Simulation summary

HNiPr2 on α-cristobalite SiO2(101) with 4.9 single silanols per nm², coverage 0.61 per nm², intact by r²SCAN+rVV10 -> q_ads (Bader, net) 0.11 e, ΔE_vac on adsorption -0.56 eV
clean (0001) surface of ruthenium in comparison with amorphous SiO2 bearing 4.1 OH per square nanometer, initial uptake of tricarbonyl(trimethylenemethane)ruthenium after the inhibitor iodoethane (100 Pa; a layer with a one-molecule gap in each cell wherever it stays), precursor at 10 Pa by transition-state theory on optB88-vdW//r²SCAN+rVV10 (no better than guessing on published processes) (remark: r2SCAN+rVV10 missed its lab check on sticking probabilities; first steps on ideal surfaces, not a film's selectivity; one patch of a glass that a learned potential made; the limits are for a further step that takes 1 s or no time; the reference surface relaxed to a lower form; the slab has a lower form; this approach missed its lab check on selectivity; uptake on Ru(0001) may be too high) -> log10 uptake-rate ratio, Ru(0001) over SiO2, at 250 °C (lower bound) 4.7, log10 uptake-rate ratio, Ru(0001) over SiO2, at 350 °C (lower bound) 4.8, upper limit of log10 of the uptake rate on Ru(0001) over that on SiO2 at 250 °C 6.9, upper limit of log10 of the uptake rate on Ru(0001) over that on SiO2 at 350 °C 8.7
non-crystalline In-Zn oxide of metal composition In:Zn = 1:1, Zn atom (bonded to 4 O; 3.68 Å from the defect) at an O vacancy holding one H (charge -1; as H on metal; the missing O was bonded to 1 In and 3 Zn; nearest metals Zn at 1.8 Å, Zn at 2.1 Å, In at 2.2 Å, Zn at 2.4 Å and Zn at 3.3 Å) by LAK on r²SCAN geometries (remark: such values missed their lab check; a learned potential made the glass; it may ionize in a larger cell; metals trap two of the electrons, and in HSE06 such forms are almost never as stable as charge +1) -> ⁶⁷Zn quadrupolar coupling constant C_Q -14.5 MHz
adsorbed NH2 layer on Si-terminated h-MoSi2(10-11), 1.07 nm² cell by rev-vdW-DF2 (remark: the surface itself rearranges) -> φ (coverage 7.5 nm⁻²) 2.40 eV, q_Bader per adsorbate (average, 7.5 nm⁻²) -0.77 e, φ (coverage 9.4 nm⁻²) 2.43 eV, q_Bader per adsorbate (average, 9.4 nm⁻²) -0.78 e, φ (coverage 11.2 nm⁻²) 2.44 eV, q_Bader per adsorbate (average, 11.2 nm⁻²) -0.78 e
180° ferroelectric domain wall parallel to (110) in the polar orthorhombic (Pca2_1) phase of HfO2, a twin that exchanges a and b, by the operation (b,a,-c) by DFT-PBEsol (remark: not checked against measurements) -> domain-wall energy 520.8 mJ/m², DW motion barrier for a uniform one-step displacement of the whole wall, O confined to its cation tetrahedron 110.1 mJ/m², change in polarization across the wall, with oxygen staying in its cation tetrahedron 108.7 μC/cm²
bare (110) face of tungsten, inhibitor layer of iodoethane (bound by EtI → C2H4* + I* + ½ H2), 1.48 nm² cell by rev-vdW-DF2//r²SCAN+rVV10 (remark: r2SCAN+rVV10 missed its lab check on layers' densities and losses; the first product reacted further) -> saturation coverage, until sites run out or further molecules gain over 1.7 eV less than the first 2.7 molecules per nm²
adsorbed CH on Ru(0001) with preadsorbed I at 5.9 atoms/nm², 1.02 nm² cell by RPBE//rev-vdW-DF2 (remark: the same calculation in rev-vdW-DF2 missed its lab check on clean surfaces) -> formation energy (reference species: CH4(g), H2(g)) 1.44 eV, change in adsorbate binding energy from the clean surface (positive = weakened, negative = strengthened) 0.58 eV
non-crystalline In-Zn oxide of metal composition In:Zn = 1:2, Zn atom (bonded to 4 O; 3.91 Å from the defect) at interstitial H (charge +1; as a hydroxyl; nearest metals Zn at 2.4 Å, Zn at 2.6 Å, Zn at 2.6 Å, Zn at 2.6 Å and Zn at 2.7 Å) by DFT-r2SCAN (remark: not checked against measurements; a learned potential made the glass; the structure isn't a minimum in HSE06; without the cell's charged background, about 0.2 eV higher per unit of positive charge; with the core hole its sign may differ) -> initial-state contribution to the Zn 1s binding energy shift from the average over Zn atoms in the defect-free film 0.11 eV, initial-state chemical shift of the Zn 1s XPS binding energy from the same atom's defect-free value -0.19 eV
bare hexagonal La2O3(0001), Cl atom (in ClMoO2; bonded to Mo) of the adsorbed product of the step MoO2Cl2 → MoO2Cl* + Cl*, coverage 0.83 per nm² by r²SCAN ΔSCF on r²SCAN+rVV10 geometries (remark: not checked against measurements; the product may have lower forms; a little less sure, as it converged slowly) -> Cl 2p3/2 binding energy shift relative to Cl bonded to Mo in gas-phase MoO2Cl2 -3.84 eV, final-state component ΔE_final of the Cl 2p3/2 shift from Cl bonded to Mo in MoO2Cl2 gas -1.14 eV
the reaction Ti(N(CH3)2)2Cl2(g) + 11/6 [AlCl3]2(g) + 9/2 H2(g) → Al3Ti(s) + 2/3 AlCl3(g) + 2 CH3NCH2(g) + 11 HCl(g) by ωB97M-V with measured sublimation enthalpies and rev-vdW-DF2's formation energy of the solid (remark: this method missed its lab check) -> heat of reaction at 298 K (ΔH) 15.34 eV
bare Cu(111), ordered monolayer of the alcohol C4H10O (R-OH → RO* + ½ H2, R = butyl), 4.55 molecules per nm², 1 per cell by optB88-vdW on rev-vdW-DF2 geometries (remark: not checked against measurements) -> average reaction energy per adsorbate (uncoated surface and gas as reference, negative = favourable) -0.67 eV
transition state of the gas-phase reaction MoO2Br2 + Si(OH)(CH3)(OSiH3)2 → MoO2(OSi(CH3)(OSiH3)2)Br + HBr, singlet path; second reactant: a molecular model of a silanol beside a methyl; surface modeled: a low-k organosilicate by ωB97X-D3(BJ) -> length of the developing hydrogen–bromine bond 1.56 Å, Mayer's bond order for the nascent hydrogen-bromine bond 0.70
NH3-induced Si–Si bond scission in the silicon model cluster Si(OH)3–SiH3 in the aqueous phase, 3 further explicit waters, etchant at 1 mol/L, an alternative to the lowest path found, associative path by ωB97M-V/SMD//B3LYP-D4 (remark: this method missed its lab check) -> Gibbs free energy of activation ΔG‡ at 25 °C for the greatest climb from the reactants or any previously reached minimum 95.4 kJ/mol
amorphous InGaZnO4 surface at a coverage of 6.9 OH per nm², surface O atom (bonded to Zn, and to Mo of the adsorbate; 0.2 Å below the adsorbate-free surface's top heavy atom) beside intact adsorbed MoF6, coverage 0.86 per nm² by PBEsol ΔSCF on r²SCAN+rVV10 geometries (remark: its lab check passed, but had no case like this; one small patch, and a learned potential made the glass; the surface is metastable, as it has a lower form; at best metastable, as a reacted form is lower; a bond of the surface opens; less sure, as electrons probably drifted into a level that the hole pulls down) -> O 1s core ionization energy (relative to the vacuum level of the surface with no adsorbate, calibrated using one experimental peak) 536.31 eV, O 1s BE shift from the substrate signal 1.67 eV
an SnS-type monolayer of SnS, relaxed from a polar start by DFT-r2SCAN (remark: not checked against measurements) -> calculated band-gap energy 1.91 eV
amorphous phase of In-Ga-Zn-O with 2:1:1 cation stoichiometry, Zn atom (neighbours O at 1.89, 1.96, 2.03 and 2.20 Å; nearest metal Zn at 2.76 Å), defect-free, quenched sample 4 by DFT-r2SCAN (remark: not checked against measurements; a learned potential made the glass) -> initial-state contribution to the Zn 1s binding energy shift from the average over Zn atoms in the defect-free film 0.07 eV
ZnTe, interstitial carbon atom (C_i) by DFT-HSE06 (remark: a lower state may be missing; spin-orbit coupling matters here, and is left out; a charge may not be stable; this method missed its lab check) -> trap level E_t − E_v (−/2−) 2.04 eV, trap depth E_c − E_t (−/2−) 0.28 eV
*SiI3N(C(CH3)(NCH3))(CH3) dissociation to *Me-amd + *SiI3 on the Si termination of RhSi(011) (MnP-type cell with b < a < c), Me-amd: N,N'-dimethylacetamidinate by r²SCAN+rVV10//rev-vdW-DF2 (remark: the same calculation in rev-vdW-DF2 missed its lab check; a lower, chelated state may have been missed; only an estimate, as no saddle converged; a reactant or product has no intact minimum; further bonds break past the saddle) -> activation barrier relative to the adsorbed reactant 0.77 eV
Mo(110) with 3.6 F per nm² on its terrace, etch step *MoOF3 + *F → MoOF4(g) (the Mo is an adatom, and takes F from the terrace), 1.12 nm² cell by rev-vdW-DF2//r²SCAN+rVV10 (remark: not checked against measurements; other bonds change too) -> ΔE to the separated products 4.12 eV, surface reaction energy before product desorption 0.24 eV, reaction energy of the product desorption step 3.88 eV, E_des (from the most stable adsorbed form found) 3.67 eV
aqueous reaction with reactants HCl and SiF(OH)2(OSiH3) and products SiH3(OH) and SiFCl(OH)2, undissociated molecules at 1 mol/L in pure water, no explicit solvent by DLPNO-CCSD(T)/CBS//B3LYP-D4 plus ωB97M-V/SMD solvation (remark: checked against only a few measurements) -> change in Gibbs energy on reaction at 25 °C 23.3 kJ/mol
the reaction SiH3N(CH3)2* → N(CH3)2* + SiH3* on Si-terminated C49-TiSi2(021) (axes a < c < b) by RPBE//rev-vdW-DF2 (remark: not checked against measurements; the surface itself rearranges) -> reaction energy E_rxn, non-interacting separate adsorbates -0.65 eV
the gas-phase dissociative electron attachment e⁻ + Mg(iPr)Cl → Mg(iPr)⁻ + Cl by ωB97M-V//ωB97X-D3(BJ) (remark: not checked against measurements) -> thermochemical reaction threshold ΔE(0 K) 3.98 eV
the aqueous cleavage of the Ga-As bond of GaCl2(H2O)-AsH2 (a cluster model of GaAs) by H3PO4, 3 further explicit waters, etchant at 1 mol/L, a path on which the metal first binds the new group by LC-ωPBE-D3(BJ)/SMD//B3LYP-D4 (remark: this method missed its lab check; the metal has fewer neighbors than in many solids, so may react far more easily than its film; the metal may hold too few waters; ωB97M-V's barriers on metals are below measured ones) -> Gibbs free energy of activation ΔG‡ at 25 °C for the greatest climb from the reactants or any previously reached minimum 46.0 kJ/mol, common logarithm of the transition-state theory (TST) rate per bond per second in 1 molar etchant at 25 °C 4.7
non-crystalline In-Ga oxide of metal composition In:Ga = 3:1, O atom (neighbours Ga at 1.80 Å (which has 4 O), In at 2.16 Å (6 O), In at 2.18 Å (5 O); 2.98 Å from the defect) at an O vacancy (charge +2; the missing O was bonded to 2 In and 1 Ga; nearest metals In at 2.5 Å, In at 2.6 Å, Ga at 2.9 Å, Ga at 3.1 Å and In at 3.5 Å) by DFT-r2SCAN (remark: not checked against measurements; a learned potential made the glass; without the cell's charged background, about 0.2 eV higher per unit of positive charge; with the core hole its sign may differ) -> initial-state contribution to the O 1s binding energy shift from the average over O atoms in the defect-free film -0.19 eV, initial-state chemical shift of the O 1s XPS binding energy from the same atom's defect-free value -0.22 eV
aqueous SiF3-H + HF2⁻ reaction (Si-H bond broken), 3 further explicit waters, etchant at 1 mol/L, an alternative to the lowest path found, associative path by LC-ωPBE-D3(BJ)/SMD//B3LYP-D4 (remark: this method missed its lab check; rough, as a constrained structure stands in for a saddle) -> Gibbs free energy of activation ΔG‡ at 25 °C for the greatest climb from the reactants or any previously reached minimum 32.9 kJ/mol
non-crystalline Ta45Si30N25, melt-quenched, atoms at rest by PBEsol + Kubo-Greenwood (remark: the same calculation in r2SCAN missed its lab check on glasses; a learned potential made the glass) -> residual dc resistivity 216 micro-ohm cm
cubic Al3Sc (No. 221), isolated 0.72 nm thick (110) slab, 5 atomic layers, both faces Al-terminated, with 4.2 H atoms/nm² adsorbed in an ordered layer on the top face, 300 K, current along [1-10] by RPBE on rescaled r²SCAN geometries (remark: not checked against measurements) -> ballistic electrical conductance per unit transverse length 5.61 G₀/nm, conductance per unit cross-section in the ballistic limit 0.595 ×10¹⁵ S/m², ratio of ballistic conductance per cross-sectional area to that of the bulk 1.06, relative conductivity σ/σ_bulk (constant-τ approximation, same τ for both) 0.730, fraction of the adsorbate-free film's ballistic conductance along the same lattice direction 0.905
a-TiO2 with a surface OH coverage of 4.1 per nm², reaction O-H* + Ru(EtCp)2 → O-Ru(EtCp)* + EtCpH (Ru(EtCp)2 = bis(ethylcyclopentadienyl)ruthenium) at a full inhibitor layer of aniline (bound by aniline + OH* → C6H6N* + H2O; 2.7 per nm²), less one molecule per cell,, 1.46 nm² cell, gas at 10 Pa by transition-state theory on r²SCAN+rVV10 (remark: not checked against measurements; an unconfirmed saddle; one patch of a glass that a learned potential made; with estimated vibrations) -> Arrhenius activation energy for reaction from the adsorbed state (250 °C) 1.96 eV, log10 of the prefactor of the reaction from the adsorbed state in s⁻¹ at 250 °C 14.1, log10(k/s⁻¹) from the adsorbed state at 250 °C -4.8, log k_b (base 10, backward reaction, s⁻¹) at 250 °C 2.5, log10 of the reactive sticking probability at 250 °C -13.2
hydroxylated monoclinic ZrO2(-111), with 4.5 bridging OH per nm², reaction OH* + MeSO3H → O3SMe* + H2O (surface group's replacement), 1.33 nm² cell by HSE06-D3(BJ)//r²SCAN+rVV10 (remark: not checked against measurements; the product isn't quite the equation's) -> reaction energy after desorption of the gaseous product, relative to the separated reactants -1.90 eV, reaction energy excluding product desorption (separated reactants to adsorbed products) -2.21 eV, E_des (product) 0.32 eV
silicon-doped InAs (F-43m) with a dopant concentration of 2.8×10²⁰ atoms/cm³ (1.56% of the arsenic replaced), periodic array of neutral dopants, at the undoped r2SCAN+rVV10 lattice by DFT-r2SCAN (remark: the same calculation in HSE06 missed its lab check) -> change in conductivity effective mass on including SOC (pristine host, rigid-band model, same hole density) 21 %
V_N defect in the TiN(001)–a-Ta2O5–TiN(001) sandwich, in the electrode's outer plane at interface 1, at a site bonded to 1 Ta + 5 Ti, 8.6×10¹³ per cm² by DFT-HSE06 (remark: one site in one model; not checked against measurements) -> formation energy at the metal gate Fermi level, chemical potential from N2 molecules 3.16 eV
bixbyite In2O3, vacancy-assisted diffusion of substitutional calcium on indium sites, path: the lowest for long-range travel, charge -4 by DFT-HSE06 (remark: the pair may not be bound; a rival form or path lies close; not checked against measurements) -> migration volume (positive if pressure raises the barrier) -0.2 Å3, strain derivative of the migration barrier for biaxial strain in the (001) plane (tensile positive), minimum over orientations -70 meV/%, maximum ∂E_m/∂ε_biax over orientations, (001) plane, tensile strain positive 103 meV/%, lowest (signed) strain coefficient of the migration energy among orientations, under uniaxial tension along [110] -32 meV/%, max. dE_m/dε over orientations (uniaxial stress ∥ [110], tensile ε > 0) 102 meV/%